When the elementary step AlCl2* → AlCl* + Cl* at the Al/Rh-terminated (110) surface of RhAl is calculated with harmonic transition-state theory on r2SCAN+rVV10//rev-vdW-DF2 (remark: the same calculation in rev-vdW-DF2 missed its lab check on barriers), the log10 of the forward rate constant in s⁻¹ at 200 °C is 11.7, the log10 of the forward rate constant in s⁻¹ at 300 °C is 11.9, the log10 of the forward rate constant in s⁻¹ at 400 °C is 12.0 and the log₁₀(k_−1/s⁻¹), reverse step, per site with θ = 1 for each reacting adsorbate, T = 300 °C is 10.4. When the bond scission of adsorbed SiF3CH3 that gives CH3* and SiF3* on Si-terminated MoSi2(112) with the tetragonal crystal structure is calculated with harmonic transition-state theory on rev-vdW-DF2 (remark: this method missed its lab check on barriers), the log10 of the forward rate constant in s⁻¹ at 200 °C is -4.9, the log10 of the forward rate constant in s⁻¹ at 300 °C is -2.0, the log10 of the forward rate constant in s⁻¹ at 400 °C is 0.0, the log₁₀(k_−1/s⁻¹), reverse step, per site with θ = 1 for each reacting adsorbate, T = 300 °C is -8.7 and the log10 of the probability of reaction per surface impingement from the gas at 300 °C is -15.2. When the reaction Mo(PhEt)2* → Mo(cyclo[C(CHCH3)CHCHCHCHCH])(PhEt)* + H* on Mo(110) precovered with 4.6 O per nm² (1.75 nm² cell, PhEt: ethylbenzene) is calculated with harmonic transition-state theory on RPBE//rev-vdW-DF2 (remark: may be too fast, as any rise to the separated fragments isn't counted; the reactant is unbound in this method, so this means little), the log10 of the forward rate constant in s⁻¹ at 200 °C is 10.4, the log10 of the forward rate constant in s⁻¹ at 300 °C is 10.9 and the log10 of the forward rate constant in s⁻¹ at 400 °C is 11.3. We ran harmonic transition-state theory on r2SCAN+rVV10//rev-vdW-DF2 on the elementary step RhH(CO)* + * → Rh(CO)* + H* on Rh(111) (remark: the same calculation in rev-vdW-DF2 missed its lab check on barriers; the slab's lower magnetic state isn't used) and found that its log10 of the forward rate constant in s⁻¹ at 200 °C is 10.4, its log10 of the forward rate constant in s⁻¹ at 300 °C is 11.0, its log10 of the forward rate constant in s⁻¹ at 400 °C is 11.4 and its log₁₀(k_−1/s⁻¹), reverse step, per site with θ = 1 for each reacting adsorbate, T = 300 °C is 11.3.